Calculated properties

CrVTe2I (No. 62) by r2SCAN+rVV10 -> energy above the lowest-energy combination of other phases 34 meV per atom
RbVHSe (P4/mmm) by r2SCAN+rVV10 -> energy above the lowest-energy combination of other phases 89 meV per atom
ullmannite-type IrSbSe (No. 198) by r2SCAN meta-GGA -> energy above the lowest-energy combination of other phases -120 meV per atom
Hf5Ir11Pd2Pt2 (No. 123) by r2SCAN meta-GGA -> energy above the lowest-energy combination of other phases -2 meV per atom